First-principles data

Formula; Symmetry; System; Method; Remark; ΔE vs. R3 order [meV/atom]
rhombohedral ordered Ga0.5Al1.5O3; R-3, rhombohedral; R-3 ordered phase, 12% dissimilar pairs; PW91; doubtful: it includes the strain energy of another functional's geometry; 1.604
rhombohedral Cd1 Mn1 O6 Ti2; R-3, rhombohedral; R-3 ordered phase, 100% dissimilar pairs; DFT (r2SCAN); doubtful: it includes the strain energy of another functional's geometry; 4.182
Ga3AlO6; R-3; -; DFT (LDA); doubtful: it includes the strain energy of another functional's geometry; 3.586
rhombohedral Al2 In1 O6 Sc1; R32, rhombohedral; R32 ordered phase, 0% dissimilar pairs; DFT (PBEsol); -; 2.181
Mg2TiSiO6; R-3; R-3 order with 0% unlike pairs; DFT (PBEsol); -; 1.391
rhombohedral In3 O6 Sc1; R32, rhombohedral; R32 ordered phase, 38% dissimilar pairs; WC; doubtful: it includes the strain energy of another functional's geometry; -0.631
rhombohedral ordered In0.5Ga1.5O3; R32, rhombohedral; -; rSCAN; doubtful: it includes the strain energy of another functional's geometry; 26.38
rhombohedral Ga1 In1 O6 Sc2; R-3, rhombohedral; R-3 ordered phase, 100% dissimilar pairs; DFT (PBEsol); -; 8.703
rhombohedral Al3 O6 Sc1; R32, rhombohedral; R32 ordered phase, 50% dissimilar pairs; DFT (PBE); doubtful: it includes the strain energy of another functional's geometry; 32.34
rhombohedral ordered In1.5Ga0.5O3; R-3, rhombohedral; R-3 ordered phase, 50% dissimilar pairs; PBE+D3(BJ); doubtful: it includes the strain energy of another functional's geometry; 7.493
rhombohedral Ga1 O6 Sc3; R32, rhombohedral; R32 ordered phase, 38% dissimilar pairs; SevenNet-0 (machine-learned potential); -; 0.240
rhombohedral O6 Ti1 Zn2 Zr1; R-3, rhombohedral; R-3 ordered phase, 0% dissimilar pairs; rigid-ion Morse (force field); -; 14.53
Li2SbAsO6; R-3; R-3 order with 0% unlike pairs; optB88-vdW; doubtful: it includes the strain energy of another functional's geometry; 23.23
rhombohedral Ga3 O6 Sc1; R32, rhombohedral; -; hybrid DFT (HSE06); doubtful: it includes the strain energy of another functional's geometry; 9.608
rhombohedral Al1 Ga2 O6 Sc1; R-3, rhombohedral; R-3 ordered phase, 0% dissimilar pairs; DFT (LDA); doubtful: it includes the strain energy of another functional's geometry; 4.555